Relaxed structures from a DFT study of OH adsorbed on fluorinated MgO(111), with 13.1 bridging F per nm²

They can include metastable forms and reference structures, such as a clean host or a free molecule. Learned potentials proposed many of the starting structures, and made any amorphous part.

A slab (F24HMg36O25, net moment 1 μB), relaxed in r2SCAN+rVV10 with the first 24 atoms held:
86
Lattice="10.2758 0 0 -5.1379 8.8991 0 0 0 24" pbc="T T F"
F 3.424 0.003 5
F 8.561 0.003 5
F 0.855 1.486 5
F 5.992 1.486 5
F -1.715 2.969 5
F 3.424 2.969 5
F 0.855 4.452 5
F 5.992 4.452 5
F -1.714 5.936 5
F 3.424 5.936 5
F -4.283 7.419 5
F 0.855 7.419 5
Mg -0.002 0.003 5.961
Mg 5.136 0.003 5.961
Mg 2.567 1.486 5.961
Mg 7.705 1.486 5.961
Mg -0.002 2.969 5.961
Mg 5.136 2.969 5.961
Mg -2.571 4.452 5.961
Mg 2.567 4.452 5.961
Mg -0.002 5.936 5.961
Mg 5.136 5.936 5.961
Mg -2.571 7.419 5.961
Mg 2.567 7.419 5.961
O 1.708 0.001 7.181
O -0.853 1.484 7.172
O 4.273 1.48 7.169
O 1.702 2.969 7.181
O 6.849 2.969 7.182
O -0.852 4.455 7.171
O 4.273 4.459 7.17
O -3.429 5.941 7.174
O 1.709 5.938 7.18
O -0.856 7.425 7.18
O 4.282 7.413 7.179
O 1.709 8.897 7.174
Mg 3.423 0.017 8.388
Mg 0.84 1.484 8.391
Mg 6.003 1.53 8.438
Mg 3.403 2.969 8.372
Mg 8.521 2.972 8.429
Mg 6.005 4.41 8.441
Mg 0.84 4.457 8.39
Mg 3.424 5.923 8.388
Mg -1.704 5.952 8.367
Mg 0.859 7.431 8.39
Mg 5.997 7.408 8.389
Mg 3.433 8.886 8.366
O 5.032 2.97 9.546
O 5.137 0.021 9.615
O 7.744 1.411 9.553
O 2.538 1.485 9.606
O -0.03 2.971 9.617
O -2.531 4.532 9.552
O 2.54 4.457 9.606
O 5.137 5.921 9.615
O -0.002 5.955 9.606
O -2.57 7.428 9.605
O 2.569 7.413 9.605
O 5.133 8.887 9.606
Mg 1.701 0.006 10.825
Mg 6.847 0.049 10.793
Mg 4.302 1.525 10.782
Mg 9.367 1.501 10.793
Mg 1.696 2.971 10.827
Mg -0.909 4.444 10.791
Mg 4.303 4.418 10.782
Mg 1.701 5.937 10.825
Mg 6.848 5.893 10.792
Mg -0.865 7.426 10.828
Mg 4.273 7.416 10.828
F 3.429 0.032 11.774
F 8.542 0.019 11.799
F 0.817 1.488 11.778
F 3.429 2.971 11.802
F 0.817 4.455 11.777
F -1.733 5.924 11.799
F 3.428 5.911 11.774
F 0.86 7.444 11.777
F 5.998 7.398 11.776
F 5.966 1.46 11.907
F -1.698 2.972 11.908
F 5.966 4.483 11.908
Mg 6.835 2.971 12.683
O 6.864 2.963 14.575
H 6.149 3.038 15.211

A slab (F24HMg36O25, net moment 1 μB), relaxed in r2SCAN+rVV10 with the first 24 atoms held:
86
Lattice="10.2758 0 0 -5.1379 8.8991 0 0 0 24" pbc="T T F"
F 3.424 0.003 5
F 8.561 0.003 5
F 0.855 1.486 5
F 5.992 1.486 5
F -1.715 2.969 5
F 3.424 2.969 5
F 0.855 4.452 5
F 5.992 4.452 5
F -1.714 5.936 5
F 3.424 5.936 5
F -4.283 7.419 5
F 0.855 7.419 5
Mg -0.002 0.003 5.961
Mg 5.136 0.003 5.961
Mg 2.567 1.486 5.961
Mg 7.705 1.486 5.961
Mg -0.002 2.969 5.961
Mg 5.136 2.969 5.961
Mg -2.571 4.452 5.961
Mg 2.567 4.452 5.961
Mg -0.002 5.936 5.961
Mg 5.136 5.936 5.961
Mg -2.571 7.419 5.961
Mg 2.567 7.419 5.961
O 1.711 0 7.181
O -0.851 1.483 7.17
O 4.274 1.48 7.171
O 1.703 2.968 7.181
O 6.849 2.969 7.182
O -0.854 4.454 7.173
O 4.273 4.458 7.169
O -3.428 5.94 7.174
O 1.708 5.936 7.181
O -0.856 7.424 7.179
O 4.282 7.412 7.18
O 1.709 8.895 7.173
Mg 3.426 0.014 8.388
Mg 0.841 1.479 8.39
Mg 6.011 1.525 8.443
Mg 3.403 2.97 8.371
Mg 8.52 2.96 8.431
Mg 6.002 4.41 8.434
Mg 0.84 4.452 8.391
Mg 3.423 5.921 8.388
Mg -1.705 5.951 8.365
Mg 0.86 7.428 8.389
Mg 5.998 7.406 8.39
Mg 3.434 8.885 8.369
O 7.748 1.4 9.55
O 5.035 2.965 9.547
O 5.139 0.013 9.615
O 2.546 1.48 9.606
O -0.027 2.963 9.616
O 2.539 4.449 9.606
O -2.532 4.523 9.555
O -0.005 5.944 9.606
O 5.14 5.913 9.615
O -2.566 7.421 9.606
O 2.569 7.402 9.605
O 5.142 8.878 9.607
Mg 6.853 0.042 10.789
Mg 4.307 1.514 10.784
Mg 9.368 1.488 10.788
Mg 1.699 2.962 10.827
Mg -0.905 4.431 10.795
Mg 4.303 4.41 10.782
Mg 1.704 5.928 10.825
Mg 6.849 5.886 10.794
Mg -0.862 7.417 10.828
Mg 4.276 7.407 10.827
Mg -3.435 8.896 10.825
F 3.43 0.022 11.774
F 8.546 0.008 11.799
F 0.819 1.479 11.776
F 3.433 2.962 11.802
F 0.82 4.446 11.778
F -1.731 5.913 11.799
F 3.432 5.902 11.775
F 0.863 7.435 11.775
F 6.001 7.388 11.778
F 5.969 1.45 11.909
F -1.694 2.962 11.908
F 5.969 4.472 11.906
Mg 6.839 2.961 12.682
O 6.874 2.962 14.574
H 6.157 2.971 15.212

A slab (F24HMg36O25, net moment 1 μB), relaxed in r2SCAN+rVV10 with the first 24 atoms held:
86
Lattice="10.2758 0 0 -5.1379 8.8991 0 0 0 24" pbc="T T F"
F 3.424 0.003 5
F 8.561 0.003 5
F 0.855 1.486 5
F 5.992 1.486 5
F -1.715 2.969 5
F 3.424 2.969 5
F 0.855 4.452 5
F 5.992 4.452 5
F -1.714 5.936 5
F 3.424 5.936 5
F -4.283 7.419 5
F 0.855 7.419 5
Mg -0.002 0.003 5.961
Mg 5.136 0.003 5.961
Mg 2.567 1.486 5.961
Mg 7.705 1.486 5.961
Mg -0.002 2.969 5.961
Mg 5.136 2.969 5.961
Mg -2.571 4.452 5.961
Mg 2.567 4.452 5.961
Mg -0.002 5.936 5.961
Mg 5.136 5.936 5.961
Mg -2.571 7.419 5.961
Mg 2.567 7.419 5.961
O 1.719 0 7.169
O -0.858 1.486 7.182
O 4.273 1.485 7.18
O 1.715 2.97 7.174
O 6.843 2.973 7.171
O -0.859 4.457 7.172
O 4.277 4.45 7.181
O -3.424 5.928 7.181
O 1.714 5.94 7.18
O -0.856 7.417 7.181
O 4.277 7.41 7.171
O 1.706 8.897 7.174
Mg 8.589 0.037 8.443
Mg 0.812 1.473 8.436
Mg 5.973 1.486 8.368
Mg 8.576 2.931 8.43
Mg 3.41 2.967 8.39
Mg 5.994 4.437 8.39
Mg 0.863 4.468 8.365
Mg -1.706 5.923 8.39
Mg 3.433 5.943 8.389
Mg -4.273 7.401 8.372
Mg 0.861 7.428 8.39
Mg -1.727 8.894 8.388
O 5.185 8.811 9.547
O 2.549 1.477 9.614
O 7.612 1.48 9.551
O 0.042 3.039 9.553
O 5.115 2.96 9.606
O 7.715 4.427 9.616
O 2.568 4.456 9.606
O 0.01 5.939 9.606
O 5.143 5.912 9.606
O -2.557 7.393 9.606
O 2.577 7.427 9.616
O -0.014 8.896 9.605
Mg 1.665 0.001 10.782
Mg 6.885 0.025 10.792
Mg 4.274 1.476 10.827
Mg 1.669 2.943 10.793
Mg 6.879 2.928 10.789
Mg -0.849 4.401 10.793
Mg 4.281 4.442 10.825
Mg 1.714 5.931 10.828
Mg 6.852 5.921 10.827
Mg -0.859 7.408 10.825
Mg 4.295 7.456 10.786
F 6.008 1.476 11.799
F 3.395 2.96 11.778
F 0.846 4.426 11.8
F 6.007 4.417 11.776
F -1.699 5.901 11.778
F 3.439 5.95 11.774
F 0.867 7.434 11.776
F 5.986 7.422 11.8
F -1.744 8.892 11.774
F 0.888 1.475 11.907
F 8.549 2.982 11.905
F 3.409 8.866 11.911
Mg 9.42 1.474 12.686
O 9.39 1.48 14.577
H -0.181 1.557 15.223

A slab (F24HMg36O25, net moment 1 μB), relaxed in r2SCAN+rVV10 with the first 24 atoms held:
86
Lattice="10.2758 0 0 -5.1379 8.8991 0 0 0 24" pbc="T T F"
F 3.424 0.003 5
F 8.561 0.003 5
F 0.855 1.486 5
F 5.992 1.486 5
F -1.715 2.969 5
F 3.424 2.969 5
F 0.855 4.452 5
F 5.992 4.452 5
F -1.714 5.936 5
F 3.424 5.936 5
F -4.283 7.419 5
F 0.855 7.419 5
Mg -0.002 0.003 5.961
Mg 5.136 0.003 5.961
Mg 2.567 1.486 5.961
Mg 7.705 1.486 5.961
Mg -0.002 2.969 5.961
Mg 5.136 2.969 5.961
Mg -2.571 4.452 5.961
Mg 2.567 4.452 5.961
Mg -0.002 5.936 5.961
Mg 5.136 5.936 5.961
Mg -2.571 7.419 5.961
Mg 2.567 7.419 5.961
O 6.836 0.008 7.18
O 4.269 1.486 7.208
O 9.407 1.486 7.157
O 1.72 2.973 7.177
O 6.836 2.964 7.18
O -0.859 4.452 7.169
O 4.296 4.461 7.173
O 1.713 5.943 7.172
O 6.851 5.928 7.172
O -0.841 7.41 7.173
O 4.279 7.419 7.169
O -3.418 8.898 7.177
Mg 8.556 0.009 8.359
Mg 0.878 1.486 8.439
Mg 5.979 1.486 8.396
Mg 8.556 2.963 8.359
Mg 3.401 3.061 8.403
Mg 0.897 4.41 8.438
Mg 6.004 4.469 8.382
Mg -1.697 5.897 8.371
Mg 3.441 5.974 8.371
Mg 0.867 7.402 8.382
Mg -4.242 7.462 8.438
Mg -1.736 8.81 8.403
O 10.213 0.009 9.54
O 2.71 1.486 9.482
O -0.062 2.963 9.54
O 7.679 1.486 9.606
O 5.131 2.977 9.622
O 7.71 4.425 9.61
O 2.64 4.557 9.559
O 0.037 5.898 9.631
O 5.175 5.973 9.631
O -2.497 7.314 9.559
O 2.572 7.446 9.61
O -0.007 8.894 9.622
Mg -0.811 1.486 10.695
Mg 4.261 1.486 10.788
Mg 6.868 2.974 10.821
Mg -0.803 4.407 10.781
Mg 4.268 4.472 10.769
Mg 1.75 5.904 10.778
Mg -3.388 5.968 10.778
Mg -0.87 7.399 10.769
Mg 4.335 7.464 10.781
Mg 1.73 8.897 10.821
F 8.617 0.028 11.794
F 0.802 1.485 11.8
F 5.98 1.486 11.793
F -1.659 2.944 11.794
F 6 4.476 11.779
F -1.69 5.917 11.808
F 3.448 5.954 11.808
F 0.862 7.395 11.779
F 3.495 2.986 11.907
F -1.643 8.885 11.907
F 0.871 4.471 11.999
F -4.266 7.4 12
Mg 1.751 0.051 12.632
Mg 1.75 2.921 12.63
O 1.985 1.487 13.95
H 2.599 1.488 14.683

A slab (F24HMg36O25, net moment 1 μB), relaxed in r2SCAN+rVV10 with the first 24 atoms held:
86
Lattice="10.2758 0 0 -5.1379 8.8991 0 0 0 24" pbc="T T F"
F 3.424 0.003 5
F 8.561 0.003 5
F 0.855 1.486 5
F 5.992 1.486 5
F -1.715 2.969 5
F 3.424 2.969 5
F 0.855 4.452 5
F 5.992 4.452 5
F -1.714 5.936 5
F 3.424 5.936 5
F -4.283 7.419 5
F 0.855 7.419 5
Mg -0.002 0.003 5.961
Mg 5.136 0.003 5.961
Mg 2.567 1.486 5.961
Mg 7.705 1.486 5.961
Mg -0.002 2.969 5.961
Mg 5.136 2.969 5.961
Mg -2.571 4.452 5.961
Mg 2.567 4.452 5.961
Mg -0.002 5.936 5.961
Mg 5.136 5.936 5.961
Mg -2.571 7.419 5.961
Mg 2.567 7.419 5.961
O 1.711 0.003 7.177
O 6.849 0.003 7.176
O -0.858 1.486 7.177
O 4.28 1.486 7.177
O 1.711 2.969 7.176
O 6.848 2.969 7.177
O -0.858 4.452 7.176
O 4.279 4.452 7.177
O -3.427 5.936 7.177
O 1.711 5.935 7.176
O -0.858 7.419 7.177
O 4.28 7.419 7.176
Mg 3.424 0.002 8.39
Mg 8.561 0.003 8.389
Mg 0.855 1.485 8.388
Mg 5.992 1.486 8.39
Mg 3.424 2.968 8.387
Mg 8.56 2.968 8.388
Mg 0.854 4.452 8.385
Mg 5.992 4.452 8.389
Mg -1.715 5.936 8.389
Mg 3.425 5.936 8.386
Mg -4.283 7.419 8.39
Mg 0.854 7.42 8.387
O -0.002 0.004 9.6
O 5.136 0.002 9.6
O 2.567 1.486 9.598
O 7.705 1.486 9.599
O 0 2.972 9.601
O 5.135 2.969 9.6
O 2.564 4.452 9.6
O 7.704 4.452 9.598
O 0 5.933 9.599
O 5.135 5.936 9.6
O -2.571 7.419 9.6
O 2.568 7.419 9.597
Mg 1.711 0.003 10.818
Mg 6.849 0.003 10.818
Mg 4.28 1.487 10.818
Mg 9.417 1.484 10.816
Mg 1.712 2.967 10.808
Mg 6.849 2.969 10.821
Mg -0.863 4.45 10.807
Mg 4.28 4.452 10.816
Mg -3.427 5.936 10.821
Mg 1.713 5.939 10.803
Mg -0.857 7.421 10.82
Mg 4.28 7.418 10.817
F 3.423 0.006 11.774
F 8.562 0.001 11.775
F 0.856 1.491 11.775
F 5.992 1.485 11.775
F -1.71 2.968 11.771
F 3.418 2.972 11.776
F 0.856 4.456 11.792
F 5.99 4.452 11.774
F -1.708 5.933 11.767
F 3.418 5.933 11.775
F 0.858 7.412 11.774
F 5.991 7.42 11.775
H 0.18 4.896 13.812
O -0.626 5.263 14.217
